First-principles data

LAK gives BaAu₅ [P6/mmm] (r2SCAN structure) a Sharvin conductance per unit area through the (0001) plane of 0.706 ×10¹⁵ S/m², a Sharvin conductance per unit area through the (10-10) plane of 0.416 ×10¹⁵ S/m², a Sharvin conductance per unit area through the (11-20) plane of 0.437 ×10¹⁵ S/m² and a Sharvin conductance per unit area through the (10-11) plane of 0.625 ×10¹⁵ S/m². PBEsol predicts that V₂H [I4₁/amd] (r2SCAN structure) has a Sharvin conductance per unit area through the (001) plane of 0.795 ×10¹⁵ S/m², a Sharvin conductance per unit area through the (100) plane of 1.10 ×10¹⁵ S/m², a Sharvin conductance per unit area through the (110) plane of 1.04 ×10¹⁵ S/m², a Sharvin conductance per unit area through the (101) plane of 0.960 ×10¹⁵ S/m² and a Sharvin conductance per unit area through the (111) plane of 0.994 ×10¹⁵ S/m². PBEsol gives LuNiSn₄ [Cmmm] (r2SCAN structure, axes a < c < b) a Sharvin conductance per unit area through the (111) plane of 0.455 ×10¹⁵ S/m². PBEsol predicts that ε1-Cu₃Ge [Pmmn] (with the a axis shorter than b) (remark: not checked against measurements) has a Sharvin conductance per unit area through the (111) plane of 0.797 ×10¹⁵ S/m² and an orientation-averaged ballistic conductance per unit area of 0.790 ×10¹⁵ S/m². r2SCAN predicts that Pt5SiSb [P4/mmm] (r2SCAN structure) has a Sharvin conductance per unit area through the (001) plane of 0.541 ×10¹⁵ S/m², a Sharvin conductance per unit area through the (100) plane of 0.370 ×10¹⁵ S/m², a Sharvin conductance per unit area through the (110) plane of 0.407 ×10¹⁵ S/m², a Sharvin conductance per unit area through the (101) plane of 0.440 ×10¹⁵ S/m² and a Sharvin conductance per unit area through the (111) plane of 0.427 ×10¹⁵ S/m². LAK gives LaMgRh [Pnma] (r2SCAN structure, axes b < a < c) a Sharvin conductance per unit area through the (001) plane of 0.199 ×10¹⁵ S/m², a Sharvin conductance per unit area through the (100) plane of 0.260 ×10¹⁵ S/m², a Sharvin conductance per unit area through the (010) plane of 0.349 ×10¹⁵ S/m², a Sharvin conductance per unit area through the (110) plane of 0.331 ×10¹⁵ S/m², a Sharvin conductance per unit area through the (101) plane of 0.257 ×10¹⁵ S/m² and a Sharvin conductance per unit area through the (011) plane of 0.345 ×10¹⁵ S/m². LAK gives Re₃As₇ [Im-3m] (r2SCAN structure) a Sharvin conductance per unit area through the (001) plane of 0.178 ×10¹⁵ S/m², a Sharvin conductance per unit area through the (110) plane of 0.176 ×10¹⁵ S/m² and a Sharvin conductance per unit area through the (111) plane of 0.178 ×10¹⁵ S/m². r2SCAN predicts that Ca₃Pb [Pm-3m] (r2SCAN structure) (remark: its Fermi surface is small, so slight doping could change this greatly; it has a gap, or nearly one, in some functional, so may be no metal; the lattice has imaginary phonons at 295 K in one or more functionals) has a Sharvin conductance per unit area through the (001) plane of 0.0132 ×10¹⁵ S/m², a Sharvin conductance per unit area through the (110) plane of 0.0135 ×10¹⁵ S/m² and a Sharvin conductance per unit area through the (111) plane of 0.0136 ×10¹⁵ S/m². r2SCAN gives Ca₂SnGe₂ [P4/mbm] (r2SCAN structure) a Sharvin conductance per unit area through the (001) plane of 0.252 ×10¹⁵ S/m², a Sharvin conductance per unit area through the (100) plane of 0.403 ×10¹⁵ S/m², a Sharvin conductance per unit area through the (110) plane of 0.389 ×10¹⁵ S/m², a Sharvin conductance per unit area through the (101) plane of 0.354 ×10¹⁵ S/m² and a Sharvin conductance per unit area through the (111) plane of 0.370 ×10¹⁵ S/m². PBEsol predicts that Nb5Pt3O [P63/mcm] (r2SCAN structure) has a Sharvin conductance per unit area through the (0001) plane of 0.558 ×10¹⁵ S/m², a Sharvin conductance per unit area through the (10-10) plane of 0.292 ×10¹⁵ S/m², a Sharvin conductance per unit area through the (11-20) plane of 0.294 ×10¹⁵ S/m² and a Sharvin conductance per unit area through the (10-11) plane of 0.505 ×10¹⁵ S/m². TASK gives Re₃B [Cmcm] (remark: not checked against measurements; the lattice has imaginary phonons at 295 K in one or more functionals) a Sharvin conductance per unit area through the (001) plane of 0.828 ×10¹⁵ S/m², a Sharvin conductance per unit area through the (100) plane of 0.915 ×10¹⁵ S/m², a Sharvin conductance per unit area through the (010) plane of 0.531 ×10¹⁵ S/m², a Sharvin conductance per unit area through the (110) plane of 0.894 ×10¹⁵ S/m², a Sharvin conductance per unit area through the (101) plane of 0.929 ×10¹⁵ S/m² and a Sharvin conductance per unit area through the (011) plane of 0.767 ×10¹⁵ S/m². HSE06 predicts that Mo₂Ni₆P₃ [Pmmn] (r2SCAN structure, axes a < c < b) has a Sharvin conductance per unit area through the (001) plane of 0.318 ×10¹⁵ S/m², a Sharvin conductance per unit area through the (100) plane of 0.400 ×10¹⁵ S/m², a Sharvin conductance per unit area through the (010) plane of 0.303 ×10¹⁵ S/m², a Sharvin conductance per unit area through the (110) plane of 0.394 ×10¹⁵ S/m², a Sharvin conductance per unit area through the (101) plane of 0.385 ×10¹⁵ S/m² and a Sharvin conductance per unit area through the (011) plane of 0.322 ×10¹⁵ S/m². LAK gives TiP-type HfP (r2SCAN structure) a Sharvin conductance per unit area through the (0001) plane of 0.224 ×10¹⁵ S/m², a Sharvin conductance per unit area through the (10-10) plane of 0.324 ×10¹⁵ S/m², a Sharvin conductance per unit area through the (11-20) plane of 0.330 ×10¹⁵ S/m² and a Sharvin conductance per unit area through the (10-11) plane of 0.319 ×10¹⁵ S/m². LAK predicts that La₅Ni₂Al₃ [Cmcm] (r2SCAN structure, axes b < c < a) has a Sharvin conductance per unit area through the (001) plane of 0.291 ×10¹⁵ S/m², a Sharvin conductance per unit area through the (100) plane of 0.244 ×10¹⁵ S/m², a Sharvin conductance per unit area through the (010) plane of 0.232 ×10¹⁵ S/m², a Sharvin conductance per unit area through the (110) plane of 0.239 ×10¹⁵ S/m², a Sharvin conductance per unit area through the (101) plane of 0.286 ×10¹⁵ S/m² and a Sharvin conductance per unit area through the (011) plane of 0.249 ×10¹⁵ S/m². LAK predicts that CrB-type ZrAl [Cmcm] (r2SCAN structure, axes a < c < b) has a Sharvin conductance per unit area through the (001) plane of 0.407 ×10¹⁵ S/m², a Sharvin conductance per unit area through the (100) plane of 0.814 ×10¹⁵ S/m², a Sharvin conductance per unit area through the (010) plane of 0.399 ×10¹⁵ S/m², a Sharvin conductance per unit area through the (110) plane of 0.790 ×10¹⁵ S/m², a Sharvin conductance per unit area through the (101) plane of 0.713 ×10¹⁵ S/m² and a Sharvin conductance per unit area through the (011) plane of 0.407 ×10¹⁵ S/m². r2SCAN predicts that Ta₂N [P-31m] (r2SCAN structure) has a Sharvin conductance per unit area through the (0001) plane of 0.624 ×10¹⁵ S/m², a Sharvin conductance per unit area through the (10-10) plane of 0.349 ×10¹⁵ S/m², a Sharvin conductance per unit area through the (11-20) plane of 0.357 ×10¹⁵ S/m² and a Sharvin conductance per unit area through the (10-11) plane of 0.484 ×10¹⁵ S/m². r2SCAN + spin-orbit coupling gives Cu₂GeS₃ [Imm2] (r2SCAN structure, axes a < c < b) (remark: its Fermi surface is small, so slight doping could change this greatly; it has a gap, or nearly one, in some functional, so may be no metal) a Sharvin conductance per unit area through the (111) plane of 0.0144 ×10¹⁵ S/m². LAK predicts that Ni₅Ga₃Sn₂ [Cmcm] (r2SCAN structure, axes a < c < b) has a Sharvin conductance per unit area through the (001) plane of 0.441 ×10¹⁵ S/m², a Sharvin conductance per unit area through the (100) plane of 0.690 ×10¹⁵ S/m², a Sharvin conductance per unit area through the (010) plane of 0.495 ×10¹⁵ S/m², a Sharvin conductance per unit area through the (110) plane of 0.693 ×10¹⁵ S/m², a Sharvin conductance per unit area through the (101) plane of 0.682 ×10¹⁵ S/m² and a Sharvin conductance per unit area through the (011) plane of 0.483 ×10¹⁵ S/m². PBEsol gives fluorite-type LaH2 [Fm-3m] (r2SCAN structure) a Sharvin conductance per unit area through the (001) plane of 0.416 ×10¹⁵ S/m², a Sharvin conductance per unit area through the (110) plane of 0.427 ×10¹⁵ S/m² and a Sharvin conductance per unit area through the (111) plane of 0.453 ×10¹⁵ S/m². LAK gives D022 TaNi3 [I4/mmm] (remark: not checked against measurements) a Sharvin conductance per unit area through the (001) plane of 0.545 ×10¹⁵ S/m², a Sharvin conductance per unit area through the (100) plane of 0.519 ×10¹⁵ S/m², a Sharvin conductance per unit area through the (110) plane of 0.565 ×10¹⁵ S/m², a Sharvin conductance per unit area through the (101) plane of 0.531 ×10¹⁵ S/m², a Sharvin conductance per unit area through the (111) plane of 0.567 ×10¹⁵ S/m² and an orientation-averaged ballistic conductance per unit area of 0.552 ×10¹⁵ S/m². r2SCAN gives LaRhIn₅ [P4/mmm] (r2SCAN structure) a Sharvin conductance per unit area through the (001) plane of 0.342 ×10¹⁵ S/m², a Sharvin conductance per unit area through the (100) plane of 0.421 ×10¹⁵ S/m², a Sharvin conductance per unit area through the (110) plane of 0.454 ×10¹⁵ S/m², a Sharvin conductance per unit area through the (101) plane of 0.411 ×10¹⁵ S/m² and a Sharvin conductance per unit area through the (111) plane of 0.435 ×10¹⁵ S/m². PBEsol gives CaHgPb [P6₃/mmc] (r2SCAN structure) a Sharvin conductance per unit area through the (0001) plane of 0.315 ×10¹⁵ S/m², a Sharvin conductance per unit area through the (10-10) plane of 0.388 ×10¹⁵ S/m², a Sharvin conductance per unit area through the (11-20) plane of 0.395 ×10¹⁵ S/m² and a Sharvin conductance per unit area through the (10-11) plane of 0.410 ×10¹⁵ S/m². PBEsol predicts that Ba₂MgIr₄Ge₄ [Cmcm] (r2SCAN structure, axes b < a < c) has a Sharvin conductance per unit area through the (111) plane of 0.194 ×10¹⁵ S/m². PBEsol predicts that Chevrel-type CdMo₆S₈ (r2SCAN structure) has a Sharvin conductance per unit area through the (0001) plane of 0.247 ×10¹⁵ S/m², a Sharvin conductance per unit area through the (10-10) plane of 0.224 ×10¹⁵ S/m², a Sharvin conductance per unit area through the (11-20) plane of 0.223 ×10¹⁵ S/m² and a Sharvin conductance per unit area through the (10-11) plane of 0.243 ×10¹⁵ S/m². RPBE predicts that L21 MgNi₂Sn (remark: not checked against measurements) has a Sharvin conductance per unit area through the (001) plane of 0.877 ×10¹⁵ S/m², a Sharvin conductance per unit area through the (110) plane of 0.879 ×10¹⁵ S/m², a Sharvin conductance per unit area through the (111) plane of 0.896 ×10¹⁵ S/m² and an orientation-averaged ballistic conductance per unit area of 0.882 ×10¹⁵ S/m². PBEsol predicts that Li₂Pd [P6/mmm] (remark: not checked against measurements; the lattice has imaginary phonons at 295 K in one or more functionals) has a Sharvin conductance per unit area through the (0001) plane of 0.844 ×10¹⁵ S/m², a Sharvin conductance per unit area through the (10-10) plane of 0.414 ×10¹⁵ S/m², a Sharvin conductance per unit area through the (11-20) plane of 0.400 ×10¹⁵ S/m², a Sharvin conductance per unit area through the (10-11) plane of 0.725 ×10¹⁵ S/m² and an orientation-averaged ballistic conductance per unit area of 0.594 ×10¹⁵ S/m². LAK predicts that hexagonal Laves phase HfAl₂ (r2SCAN structure) has a Sharvin conductance per unit area through the (0001) plane of 0.183 ×10¹⁵ S/m², a Sharvin conductance per unit area through the (10-10) plane of 0.181 ×10¹⁵ S/m², a Sharvin conductance per unit area through the (11-20) plane of 0.184 ×10¹⁵ S/m² and a Sharvin conductance per unit area through the (10-11) plane of 0.187 ×10¹⁵ S/m². HSE06 predicts that Hf2Pd [I4/mmm] (r2SCAN structure) has a Sharvin conductance per unit area through the (001) plane of 0.576 ×10¹⁵ S/m², a Sharvin conductance per unit area through the (100) plane of 0.641 ×10¹⁵ S/m², a Sharvin conductance per unit area through the (110) plane of 0.621 ×10¹⁵ S/m², a Sharvin conductance per unit area through the (101) plane of 0.636 ×10¹⁵ S/m² and a Sharvin conductance per unit area through the (111) plane of 0.625 ×10¹⁵ S/m². PBEsol predicts that K [Cmcm] (r2SCAN structure, axes a < b < c) (remark: in the main functional it relaxed into a higher symmetry) has a Sharvin conductance per unit area through the (111) plane of 0.326 ×10¹⁵ S/m². r2SCAN gives PdSbTe [P213] (r2SCAN structure) a Sharvin conductance per unit area through the (001) plane of 0.390 ×10¹⁵ S/m², a Sharvin conductance per unit area through the (110) plane of 0.354 ×10¹⁵ S/m² and a Sharvin conductance per unit area through the (111) plane of 0.361 ×10¹⁵ S/m². r2SCAN + spin-orbit coupling predicts that Ba₃Pt₄Al₄ [Cmcm] (r2SCAN structure, axes b < a < c) has a Sharvin conductance per unit area through the (111) plane of 0.206 ×10¹⁵ S/m². PBEsol predicts that Nb5Cu4Si4 [I4/m] (r2SCAN structure) has a Sharvin conductance per unit area through the (001) plane of 0.305 ×10¹⁵ S/m², a Sharvin conductance per unit area through the (100) plane of 0.254 ×10¹⁵ S/m², a Sharvin conductance per unit area through the (110) plane of 0.260 ×10¹⁵ S/m², a Sharvin conductance per unit area through the (101) plane of 0.301 ×10¹⁵ S/m² and a Sharvin conductance per unit area through the (111) plane of 0.296 ×10¹⁵ S/m².